Compound & System & Theory & Remark & ¹⁷O quadrupolar coupling constant C_Q [MHz] \\
\hline
a-InGaZnO$_{4}$ (low density, 4.75 g/cc) & O atom (bonded to 2 Ga and 1 Zn at 1.83 to 2.15 Å), no defects, quench #8 & r2SCAN with semicore states & such values missed their lab check; a learned potential made the glass; the sign means little, as η is near 1 & -3.45 \\
amorphous In-Ga-Zn oxide (In:Ga:Zn = 3:1:2) & O atom (bonded to 1 Ga and 3 Zn at 1.95 to 2.07 Å), defect-free, quenched sample 7 & HSE06 on r2SCAN geometries & such values missed their lab check; a learned potential made the glass & -3.23 \\
amorphous 2:1:1 indium-gallium-zinc oxide & O atom (bonded to 3 In at 2.04 to 2.14 Å), no defects, quench #3 & HSE06 on r2SCAN geometries & such values missed their lab check; a learned potential made the glass & 4.55 \\